Computed values

formula, system, theory, remark, apparent activation energy relative to the gas-phase reactant [eV]
the reaction Ru(acac)2(CO)2* → Ru(CH3C(O)CHC(CH2)O)(acac)(CO)2* + H* on Ru(0001) precovered with 3.8 NH per nm², "1.59 nm² cell, acac: acetylacetonate", r2SCAN+rVV10//rev-vdW-DF2, the same calculation in rev-vdW-DF2 missed its lab check on clean surfaces' barriers; any barrier to entering the layer is left out, -2.85
dissociation of adsorbed HCOOH into adsorbed COOH and H on C6H6-precovered Mo(110) (1.7 C6H6 per nm²), A = 1.75 nm², optB88-vdW//rev-vdW-DF2, "the same calculation in rev-vdW-DF2 missed its lab check on clean surfaces' barriers; the barrier may be too high, as the path starts above the reactants' lowest state; any barrier to entering the layer is left out", -1.31
reaction Ir(cod)(Cp)* → Ir(Cp)* + cod* on Ir(111) precovered with 5.6 NH per nm², "1.61 nm² cell, cod: 1,5-cyclooctadiene", RPBE//rev-vdW-DF2, the layer has a lower arrangement that the search missed; the search may have missed a lower arrangement of the layer; DFT didn't follow the whole path, 2.36